Ni–Ag pair (neutral atoms, isolated), state: lowest found, energy reference: free atoms
functional: scalar-relativistic Hartree-Fock
remark: not checked against measurements
energy relative to the separated atoms at R = 0.3 Å: 8326.6 eV
energy relative to the separated atoms at R = 0.35 Å: 5598.6 eV
energy relative to the separated atoms at R = 0.4 Å: 3886.1 eV
energy relative to the separated atoms at R = 0.45 Å: 2796.4 eV
energy relative to the separated atoms at R = 0.5 Å: 2041.7 eV
energy relative to the separated atoms at R = 0.6 Å: 1065.0 eV

polar orthorhombic (Pca21) ZrO2 with Ta on 12.5% of the cation sites and compensating vacancies on 3.12% of the cation sites, stress-free, one quasi-random Zr27Ta4O64 cell
functional: hybrid DFT (HSE06)
remark: not checked against measurements
isotropic aggregate bulk modulus, (K_V + K_R)/2: 189 GPa
G_VRH: 99 GPa

an extra Cl atom in amorphous MoN, mean over cells
functional: DFT (r2SCAN)
remark: not checked against measurements; a site's energy may be too low, if the glass itself settled; a most stable site has a host atom moved to another place, and a lower one may have been missed; the glass itself settled at a site, which makes this unsure; a learned potential made the glass
zero-point correction to the solution energy at the most stable site (from Cl2 gas): 0.03 eV

C (carbon) (Fd-3m), one-dimensional strain normal to (110), laterally clamped
functional: DFT (r2SCAN)
remark: past the first instability in r2SCAN
ρv² of the slowest elastic wave at 21% elongation: -108.5 GPa